Calculated properties

Crystal & Space group & Functional & Remark & Enthalpy of mixing ΔH$_{mix}$ from the Cm end members Ga$_5$P$_4$As and Ga$_5$N$_4$As [meV atom⁻¹] \\
\hline
Ga$_5$P$_2$N$_2$As & Cm & LDA & doubtful: it includes the strain energy of another functional's geometry & 81.35 \\